Crystal & Symmetry & System & Theory & Remark & Work function [eV] & lab value \\
\hline
AlBNSb & R3m & (11-20)-oriented surface, 5.1 Å thick film & LDA & - & 4.6 & - \\
Cu2GeSe4 & I-42m & (101) surface, 4.8 Å film & GGA-PBE & - & 5.5 & - \\
Ni & Fm-3m & (001) surface, 6.9 Å film & GGA-PBEsol & - & 5.0 & work function 5.22 eV ((001) face) \\
B20 NiSi & P213 & (001)-oriented surface, 8.9 Å thick film & GGA-PBEsol & - & 4.8 & NiSi (Pnma): work function 4.84 eV (approximate value) \\
LuNbSe6 & Pm & nanosheet, thickness of 2 layers & WC & doubtful & 5.4 & - \\
MnZnS2 & - & (110) film, about 7 Å thick ({100} on the underlying cubic axes) & GGA-PBE & - & 4.2 & - \\
RuNiSi2 & Pmn21 & (100)-oriented surface, 7.5 Å thick film & HSE06 & - & 4.7 & - \\
tetragonal WSi2 & - & (001)-oriented surface, 11.7 Å thick film & optB88-vdW & - & 4.7 & WSi2 (I4/mmm): work function 4.7 eV (approximate mid-value of reported values) \\